Computed values

crystal & symmetry & system & functional & remark & result \\
\hline
AuSb$_3$Sn$_4$ & Pmn2$_1$, no. 31 & indium replacing tin (site 1 of 3), 1 out of 16 & hybrid DFT (HSE06) & doubtful: it includes the strain energy of another functional's geometry & energy of substitution 0.00 eV \\
Br$_4$ITl$_5$ & C2/m, no. 12 & - & DFT (r2SCAN) & doubtful & harmonic average of the effective mass of holes over crystal directions 0.441 m_e \\
rock-salt ScS & Fm-3m & Y substituting for Sc, 1 in 27 & DFT (r2SCAN) & - & energy of substitution -0.12 eV \\
O$_7$Sc$_2$Zr$_2$ & C2/m, no. 12 & - & rSCAN & - & electron effective mass m* 0.80 m_e \\
(110)-oriented In$_3$Sc$_2$ surface & P4/m, no. 83 & 10.0 Å slab & DFT (PBEsol) & - & mean density of states in a window of roughly ±0.2 eV centred on E$_F$ 0.844 states/eV per atom \\
Ta2NbGa2 & P4/mbm & (100) surface, 13.7 Å film & DFT-LDA & - & mean density of states in a window of roughly ±0.2 eV centred on E$_F$ 0.623 states/eV per atom \\
CaYRhGa & Amm2 & (010) surface, 4.0 Å film & DFT (r2SCAN) & - & computed energy gap 0.00 eV \\
Mo$_2$Se$_3$Te & C2/m, no. 12 & atomically thin sheet, 1-layer slab & vdW-DF-cx & doubtful & E$_{vac}$ − E$_{CBM}$ 4.11 eV \\
La$_5$SbSi$_2$ & Fmmm, no. 69 & neutral lanthanum vacancy (site 1 of 3), 32-atom host supercell & DFT (r2SCAN) & doubtful: the cells may differ in a second way, such as a distortion that only some of them made, so their differences needn't come from the stated change & average outward relaxation of the first-neighbor shell around the defect 0.004 Å; largest host-atom relaxation distance 0.407 Å \\
(010)-oriented InPt$_2$SbSr surface & P2$_1$/m, no. 11 & 6.8 Å slab & r2SCAN+SOC & - & vacuum work function 3.83 eV \\
(10-11)-oriented In$_4$PdPt$_2$ surface & R-3m, no. 166 & 10.8 Å slab & DFT (PBEsol) & doubtful: the k-mesh, or the interpolation on it, may be too coarse & mean density of states in a window of roughly ±0.2 eV centred on E$_F$ 0.427 states/eV per atom \\
Mo2S3Te & P2/m & neutral H interstitial, 24-atom cell & DFT-LDA & - & computed largest energy gap near the Fermi level 0.274 eV; computed E$_{LUMO}$ − E$_{HOMO}$ 0.000 eV \\
CrIn$_2$MnO$_6$ & P1, no. 1 & sulfur replacing oxygen (site 4 of 6), 1 out of 18 & HISS & - & computed largest energy gap near the Fermi level 3.020 eV; computed E$_{LUMO}$ − E$_{HOMO}$ 3.020 eV; net spin magnetisation per cell 21 μ_B; largest atomic spin magnetic moment 3.528 μ_B \\
BrN$_3$Pb & Pnma, no. 62 & - & PET-MAD-S 1.6 (machine-learned potential) & without LO-TO splitting & highest-frequency Γ mode without LO–TO splitting 2145 1/cm \\
(001)-oriented Cr$_5$MnTa$_6$ surface & Immm, no. 71 & 19.4 Å slab & DFT (r2SCAN) & - & mean density of states in a window of roughly ±0.2 eV centred on E$_F$ 0.956 states/eV per atom \\
(101)-oriented Hf$_3$IrMn$_2$ surface & P4/mmm, no. 123 & 12.0 Å slab & GAM & - & mean density of states in a window of roughly ±0.2 eV centred on E$_F$ 0.619 states/eV per atom; near-E$_F$ spin polarization -27.17 %; largest atomic spin magnetic moment 4.087 μ_B \\
ClSbTe & P3m1, no. 156 & neutral interstitial tellurium, 27-atom host supercell, chemical potentials taken from the elemental phases & rVV10 & doubtful & formation energy 2.09 eV \\
CuZnGaS3 & Cm & - & hybrid DFT (HSE06) & - & atomic volume 19.3 Å3/atom \\
α-O$_4$SrU & - & - & TPSSh & - & computed largest energy gap near the Fermi level 3.043 eV; computed E$_{LUMO}$ − E$_{HOMO}$ 3.043 eV \\
(11-20)-oriented ScZn$_2$ surface & P6/mmm, no. 191 & 4.3 Å slab & DFT-LDA & doubtful: it includes the strain energy of another functional's geometry & γ$_{surf}$ 1.62 J/m^2 \\
kotulskite (PdTe) & - & phosphorus replacing palladium, 1 out of 16 & SevenNet-0 (machine-learned potential) & - & energy of substitution 1.25 eV \\
CaP$_3$Rh$_4$ & P4/mmm, no. 123 & platinum replacing rhodium, 1 out of 16 & DFT (PBEsol) & - & energy of substitution 0.68 eV \\
β-O$_4$SnW & - & aluminum replacing tin, 1 out of 4 & DFT (PBEsol) & - & energy of substitution -0.50 eV \\
HfZr3Ni4Ge4 & Pm & - & PET-OMat-S (machine-learned potential) & - & E$_{form}$ -0.77 eV/atom \\
(100)-oriented BiCa$_2$F surface & P2$_1$/c, no. 14 & 8.8 Å slab & DFT (r2SCAN) & - & E$_{vac}$ − E$_{CBM}$ 1.95 eV \\
Ge$_3$Pu & Pm-3m, no. 221 & silicon replacing germanium, doped with 16.7% silicon & DFT (PBEsol) & not the ground state & mean density of states in a window of roughly ±0.4 eV centred on E$_F$ 1.450 states/eV per atom; near-E$_F$ spin polarization 59.80 %; net spin magnetisation per cell 9.433 μ_B; largest atomic spin magnetic moment 4.489 μ_B \\
CdS$_2$SeZn$_2$ & P6$_3$mc, no. 186 & neutral selenium vacancy, 48-atom host supercell & hybrid DFT (HSE06) & - & computed largest energy gap near the Fermi level 1.933 eV; computed E$_{LUMO}$ − E$_{HOMO}$ 1.933 eV \\
(10-10)-oriented NbV$_5$ surface & P-3m1, no. 164 & 14.8 Å slab & SOGGA & doubtful: it includes the strain energy of another functional's geometry & γ$_{surf}$ 2.97 J/m^2 \\
InN$_4$Sc$_3$ & I4/mmm, no. 139 & carbon replacing nitrogen (next to 2 In and 4 Sc), doped with 12.5% carbon & DFT (r2SCAN) & doubtful: the moment doesn't fit the electron count, so bands are partly filled on this k-mesh & computed largest energy gap near the Fermi level 0.414 eV; computed E$_{LUMO}$ − E$_{HOMO}$ 0.000 eV \\
Ca4CuSe5 & Immm & - & DFT (PBEsol) & - & atomic volume 23.7 Å3/atom \\
AsCaNSr$_2$ & Imma, no. 74 & sulfur replacing arsenic, 1 out of 6 & PET-OMat-S (machine-learned potential) & - & energy of substitution -0.61 eV \\
AgCu$_3$S$_4$Se$_2$Sn$_2$ & P1, no. 1 & - & DFT (r2SCAN) & - & mixing energy relative to Ag$_2$SnS$_2$Se and Cu$_2$SnS$_2$Se in the Cmc21 structure 2.740 meV/atom \\